Computed values

Crystal; Symmetry; Case; Functional; Remark; Result
bixbyite indium sesquioxide; Ia3̄; lead-for-indium substitution, indium site of C2 point symmetry, charge q = +1, scattering from mobile carriers omitted, [defect] = 1 × 10²⁶ m⁻³; PBEsol (partly with r2SCAN force constants) + T-matrix and Boltzmann transport; the same calculation in r2SCAN missed its lab check on dopants that give free carriers; "⟨τph-def⁻¹⟩ at 0.5 THz (mass difference only) 0.011 ns⁻¹; ⟨τph-def⁻¹⟩ at 1 THz (mass difference only) 0.21 ns⁻¹; ⟨τph-def⁻¹⟩ at 1.5 THz (mass difference only) 1.4 ns⁻¹; ⟨τph-def⁻¹⟩ at 2 THz (mass difference only) 7.4 ns⁻¹; ⟨τph-def⁻¹⟩ at 3 THz (mass difference only) 35 ns⁻¹; ⟨τph-def⁻¹⟩ at 4 THz (mass difference only) 30 ns⁻¹"
zincite (zinc(II) oxide); -; manganese-for-zinc substitution, 1×10^20 uncharged defects per cm³, each with 5 unpaired electrons; PBEsol (partly with r2SCAN force constants) + T-matrix and Boltzmann transport; "the same calculation in r2SCAN missed its lab check; leaves out scattering by the defect's spin or reorientation"; "⟨τph-def⁻¹⟩ at 1.5 THz (mass difference only) 0.026 ns⁻¹; ⟨τph-def⁻¹⟩ at 2 THz (mass difference only) 0.094 ns⁻¹; ⟨τph-def⁻¹⟩ at 3 THz (mass difference only) 1.3 ns⁻¹; ⟨τph-def⁻¹⟩ at 4 THz (mass difference only) 2.4 ns⁻¹"
ZnInGaO4; R3m; Li on Zn's site, ordered model, charge -1, no free-carrier scattering, 1e20 defects/cm³; HSE06 (partly with r2SCAN force constants) + T-matrix and Boltzmann transport; "the same calculation in r2SCAN missed its lab check on dopants that give free carriers; the real, disordered material conducts heat much less well"; ⟨τph-def⁻¹⟩ at 1.5 THz (mass difference only) 0.33 ns⁻¹
zincblende Ge₀.₅Si₀.₅; -; cadmium-for-silicon substitution, ordered model, q = -2, n_def = 1×10²⁰ cm⁻³, without phonon-carrier scattering; PBEsol (partly with r2SCAN force constants) + T-matrix and Boltzmann transport; "the same calculation in r2SCAN missed its lab check on dopants that give free carriers; the real, disordered material conducts heat much less well"; "⟨τph-def⁻¹⟩ at 0.5 THz (mass difference only) 0.017 ns⁻¹; ⟨τph-def⁻¹⟩ at 1 THz (mass difference only) 0.34 ns⁻¹; ⟨τph-def⁻¹⟩ at 1.5 THz (mass difference only) 3.0 ns⁻¹; ⟨τph-def⁻¹⟩ at 2 THz (mass difference only) 37 ns⁻¹; ⟨τph-def⁻¹⟩ at 3 THz (mass difference only) 28 ns⁻¹; ⟨τph-def⁻¹⟩ at 4 THz (mass difference only) 21 ns⁻¹"